Computed values

At the r2SCAN level, Ta substituting for Nb (site 3 of 3) in Nb3Si5C8 in P3m1 (16.7% Ta) shows a lattice constant a of 3.184 Å, a lattice constant c of 21.59 Å, a mean distance from the doped site to its 4 nearest neighbours of 2.073 Å and a change in volume per atom of -0.046 %. According to PET-MAD-S 1.6 (machine-learned potential), Sn3Si4C3 in Cm, no. 8 has a volume of 16 Å³/atom. According to WC, a neutral niobium vacancy in Nb2BGe in P63/mmc, no. 194 (supercell of 32 atoms) has a density of states within about 0.4 eV of the Fermi level of 0.457 states/eV per atom. At the WC level, a neutral Cu vacancy (site 3 of 3) in Ni2Cu5Al in Pbam (32-atom cell) shows a density of states within about 0.4 eV of the Fermi level of 0.350 states/eV per atom. At the r2SCAN level, Sc5Co2(001) in C2/c, no. 15 (15.8 Å thin film) shows a surface energy of 1.5 J/m2. At the PBEsol level, SrRh2SiAs(100) in I4mm, no. 107 (6.2 Å thin film) shows a work function of 3.8 eV. At the MS2 level, magnesium at the lithium position in LiO in C2/m, no. 12 (12.5% Mg substitution) shows a computed gap between filled and empty levels of 1.764 eV. According to r2SCAN, Hf3CoGa3 in C2/m has a density of states within about 0.4 eV of the Fermi level of 0.616 states/eV per atom. At the r2SCAN level, CsLuTe2 in R-3m, no. 166 shows a computed band gap of 1.7 eV. At the r2SCAN level, lead at the indium position (6-fold site) in Pd2In3 in P-3m1, no. 164 (3.7% Pb substitution) shows a density of states within about 0.4 eV of the Fermi level of 0.267 states/eV per atom. At the HSE06 level, ordered In0.8Al0.2P0.4Sb0.6(010) in Cm, no. 8 (4.4 Å thin film) shows a computed smallest direct gap of 2.043 eV. According to r2SCAN+D3(BJ), a 2D sheet of ZrBrCl in R3m, no. 160 (2 layers thick) has a cleavage energy of 0.3 J/m2. At the PET-OMat-S (machine-learned potential) level, NiAg2Al5 in R3m shows an elastic constant C44 of 38.67 GPa, a Poisson's ratio (Hill average) of 0.334, a longitudinal speed of sound in a polycrystal of 5.048 km/s, a transverse speed of sound in a polycrystal of 2.518 km/s and an elastic Debye temperature of 335.0 K. At the HISS level, CaGa2As2O7 in R32, no. 155 shows an elastic constant C13 of 29.66 GPa, an elastic constant C33 of 106.6 GPa, an elastic constant C44 of 14.34 GPa and a Poisson's ratio (Hill average) of 0.337. At the vdW-DF2 level, the (10-10) surface of ZrNiGa in P-62m (5.9 Å film) shows a density of states within about 0.2 eV of the Fermi level of 1.140 states/eV per atom. According to PBEsol+D3, chlorine at the oxygen position (5-fold site) in NaLiCO3 in P-62m, no. 189 (1-in-18 replacement) has a net spin moment of the cell of 1 μB and a largest spin moment on one atom of 0.541 μB. At the r2SCAN+rVV10 level, a neutral silver vacancy (13-fold site) in Mg5Ag5Zn2 in C2/m, no. 12 (supercell size: 36 atoms, reference: pure elements) (remark: doubtful: it includes the strain energy of another functional's geometry) shows a formation energy of 0.9 eV. According to r2SCAN, MoMnGaC(11-20) in P-3m1, no. 164 (5.9 Å thin film) has a net magnetic moment of 0.7 μB/atom. At the r2SCAN level, a neutral aluminum vacancy in AgCuAl6 in Fm-3m, no. 225 (supercell size: 32 atoms, reference: pure elements) (remark: doubtful) shows a formation energy of 0.3 eV. According to PBEsol, a neutral hydrogen vacancy (site 1 of 2) in beta-RbSiH3 (supercell of 30 atoms) has a computed widest gap near the Fermi level of 0.840 eV and a computed gap between filled and empty levels of 0.840 eV. At the r2SCAN+rVV10 level, chromium at the tungsten position (site 1 of 2) in NbW2MoS8 in P1, no. 1 (1-in-6 replacement) shows a density of states within about 0.4 eV of the Fermi level of 0.291 states/eV per atom. According to HSE06, silicon at the phosphorus position (site 3 of 4) in ordered InP0.5As0.25Sb0.25 in Cm, no. 8 (1-in-8 replacement) has a substitution energy of 1.8 eV. According to LDA, a neutral cesium vacancy (site 1 of 2) in CsC in P31m, no. 157 (supercell of 36 atoms) (remark: doubtful: the moment doesn't fit the electron count, so bands are partly filled on this k-mesh) has a net spin moment of the cell of 0.502 μB and a largest spin moment on one atom of 0.057 μB. At the PBEsol level, ordered Ba0.25Ca0.25Sr0.5Cd in Pm, no. 6 shows a volume of 36 Å³/atom.